Simulation summary

G0W0@r2SCAN + r2SCAN relaxation energies gives As on O's site in B-Ta2O5 in C2/c (on the 8f site with 2 Ta neighbours at a mean 1.92 Å) (remark: an unsure finite-size correction; the host's gap is unsure; not converged with the cell's size; not checked against measurements) an E(+5/+3) - E_VBM of 2.83 eV.

ωB97M-V//ωB97X-D3(BJ) gives the gas-phase dissociative electron attachment e⁻ + Te(NMe2) → Te + NMe2⁻ (remark: not checked against measurements) a thermochemical threshold at 0 K of 1.37 eV.

HSE06 gives free-standing 2H-MoS₂ monolayer with F replacing one S atom and a neighbouring S atom missing from the same plane (remark: the spin is unsure; such sites, shapes and spins missed their lab check) a μ_spin, net, at charge -1 of 2 Bohr magnetons.

RPBE on r2SCAN geometries predicts that the recoil ejection of SiF3 from the surface of Si0.5Ge0.5(100)-(2×1), with one H on each dimer atom, then modified (H replaced by F: 4.9 per nm²) (center-of-mass impulse on SiF₃ along the outward normal, with its Si atom 0.89 Å below the highest atom and 1 Si-Ge bond to the substrate, cell area 1.22 nm², T = 0 K) (remark: not checked against measurements) has an energy cost of removing a neutral SiF₃ group with both fragment and surface held rigid of 2.48 eV.

r²SCAN predicts that an In atom (bonded to 5 O and 1 H; to 6 O without the defect; 1.89 Å from the defect) at an O vacancy holding two H (charge +2; as one H on metal and a hydroxyl; the missing O was bonded to 1 In and 3 Zn; nearest metals Zn at 1.8 Å, In at 2.0 Å, Zn at 2.4 Å, Zn at 2.4 Å and In at 3.6 Å) in In-Ga-Zn oxide (amorphous, 5:1:6 metal atomic ratio) (remark: not checked against measurements; a learned potential made the glass; includes a lasting rearrangement of the glass; without the cell's charged background, about 0.2 eV higher per unit of positive charge; with the core hole its sign may differ) has an initial-state In 1s core-level shift (CLS) from the mean In binding energy in the defect-free film of -0.02 eV and an initial-state contribution to the In 1s binding energy shift, referenced to the same atom with no defect present of 0.39 eV.

r²SCAN gives the (43-71) twin boundary of TaN in its WC-type structure (remark: not checked against measurements; a lower structure may exist) an interfacial energy of the grain boundary of 2.898 J/m^2 and an excess volume normalized by grain boundary area of 0.54 Å.

PBE0-D3(BJ)//ωB97X-D3(BJ) predicts that the gas-phase ion-pair formation e⁻ + Ta(NtBu)(OH) → Ta(OH)⁻ + NtBu⁺ (rearranged) + e⁻ (remark: not checked against measurements) has a thermochemical threshold at 0 K of 11.41 eV.

HSE06 ΔSCF on r2SCAN+rVV10 geometries predicts that a Cl atom (in Cl2HSi; bonded to Si, and to Zr of the surface) of reacted SiHCl3 (split into Cl2HSi (on O and Zr) and Cl (on Zr)) on monoclinic ZrO₂(-111) hydroxylated to 4.5 bridged OH groups/nm² (0.75 nm⁻² coverage) (remark: not checked against measurements; other products may be lower) has a Cl 2p3/2 BE shift (reference: Cl attached to Si in SiHCl₃ vapor) of -2.78 eV.

HSE06 gives interstitial H in 2H-WSe2 in P63/mmc (remark: not checked against measurements) a most positive stable charge of 1 e and a lowest stable net charge of 0.00 e.

B3LYP-D4/C-PCM with no outer waters predicts that [Ba(C₂H₄NO₂)(H₂O)₈]+ in water (distorted tricapped trigonal prismatic, singlet, ligand bound by 1 carboxyl O; ligand, in any protonation state: glycinate) has an O–H bond length for the most positively charged H of 0.970 Å, a zero-point vibrational energy of 674.4 kJ/mol and a coordination number of the Ba center of 9.

PBEsol on r2SCAN geometries predicts that Ta-site vacancy in a-Ta₃₆Si₁₄N₅₀ (averaged over sites) (remark: not checked against measurements; a learned potential made the glass; only 1 site gave a value; sites were chosen for an easy hop of the host's atom) has a jump barrier of a neighbouring Ta atom into the vacant site of 0.99 eV.

r2SCAN on r2SCAN+rVV10 geometries gives an isolated slab with 6 metal-atom layers built from bulk ferroelectric Pca21 Hf₀.₅Zr₀.₅O₂ in the (001) orientation (polar axis c, Hf and Zr in alternate planes, 1×2 cell, with 2 × (OH⁻ added on the positive face and H⁺ added on the negative face), doped with 1 Ti for Hf per 53 Å² cell, dopants in the outermost cation layer at the polarization's negative face) (remark: not checked against measurements) an energy of solution of rutile TiO₂ with formation of monoclinic HfO₂ of -0.392 eV per Ti.